DFT (LDA) run on BiSbSe2Te in R3m, (0001) biaxial strain, ε = +2.4% finished: min. optical phonon freq. at Γ (imag. as negative) = 51.32 cm⁻¹
DFT-r2SCAN run on Pt3NiGe2Si2 in Pm, uniaxial [001] strain of -2.4% finished: DOS near EF (about ±0.4 eV) = 0.264 states/eV per atom, ΔE vs. the undeformed cell = 4.266 meV/atom, applied uniaxial stress (σ > 0 for tension) = -3.882 GPa
DFT-r2SCAN run on Ca2Mg4SbBi3 in P3m1 finished: average electron effective mass = 0.31 m_e
DFT-r2SCAN run on ordered Cd0.5Hg0.5S in P3m1 finished: calculated energy gap = 0.45 eV
DFT-PBE run on HfWO4 in I-4m2 finished: volume = 12.8 Å³ per atom
DFT-PBEsol run on ordered Ta0.75Nb0.25S2 in Pmm2 (remark: doubtful) finished: DOS near EF (about ±0.4 eV) = 0.623 states/eV per atom
DFT-PBE run on Mg3CuCl8, two-dimensional crystal finished: DOS near EF (about ±0.2 eV) = 0.380 states/eV per atom, spin polarisation in the vicinity of the Fermi level = -98.63 %, largest local magnetic moment (spin contribution) = 0.527 μ_B
DFT-PBEsol run on gallium(II) telluride (GaTe), two-dimensional crystal, isotropic in-plane strain of +1% finished: ionization potential = 5.08 eV